Computed values

Compound & Case & Theory & Remark & Shorter forming-or-breaking Si-O distance at the TS [Å] & Larger reactive Si-O separation at the transition state [Å] & Reacting Mo···O separation at the transition state [Å] \\
\hline
amorphous HfO2 with 6.7 OH per nm² & reaction O-[C5H13O2Si]* + MoO2Cl2 → O-MoOCl2(O[C5H13O2Si])* at a full inhibitor layer of trimethoxy(propyl)silane (bound by Si(nPr)(OMe)3 + H* → SiC5H13O2* + CH4O; 2.5 per nm²), 1.19 nm² cell & r2SCAN+rVV10 & an unconfirmed saddle; one patch of a glass that a learned potential made & 1.84 & 1.87 & 1.94 \\